Calculated properties

Compound & Symmetry & Case & Theory & Remark & Result \\
\hline
amorphous 3:2:1 indium-gallium-zinc oxide & - & O atom (bonded to 2 In and 1 Ga; 3.32 Å from the defect) at an O vacancy holding one H (charge +1; as H on metal; the missing O was bonded to 3 In and 1 Ga; nearest metals Ga at 2.1 Å, In at 2.2 Å, In at 2.3 Å, In at 2.6 Å and Zn at 3.6 Å) & HSE06 on r2SCAN geometries & such values missed their lab check; a learned potential made the glass & NQCC C_Q for ¹⁷O 5.98 MHz \\
gaseous HfCl2(OtBu)⁺ & - & cation of: (tert-butoxo)dichlorohafnium & ωB97M-V//ωB97X-D3(BJ) & - & ground-state multiplicity 1 \\
a free-standing (-111) film of 6 cation layers cut from monoclinic (P21/c) ZrO2 & - & bare, doped with 2 La for Zr and 1 O vacancy per 44 Å² cell, dopants in the second cation layer & r2SCAN+rVV10 & not checked against measurements & La dopant formation energy with hexagonal La$_2$O$_3$ as source and monoclinic ZrO$_2$ as sink 0.639 eV per La; vacuum-level step change ΔΔE_vac (doped minus undoped, dopant side minus opposite side) -0.73 eV \\
B19 MoRh & Pmma & (101) top surface, current in that plane and perpendicular to [010], single crystal with fully diffuse surfaces & PBEsol + a Boltzmann size-effect model & not checked against measurements; its bulk resistivity comes from a calculation that missed its lab check; the lattice has imaginary phonons at 295 K in one or more functionals & 295 K resistivity of a square nanowire, 5 nm × 5 nm cross-section 26.0 μΩ·cm; 295 K resistivity of a square nanowire, 10 nm × 10 nm cross-section 18.4 μΩ·cm; 295 K resistivity of a square nanowire, 20 nm × 20 nm cross-section 14.7 μΩ·cm \\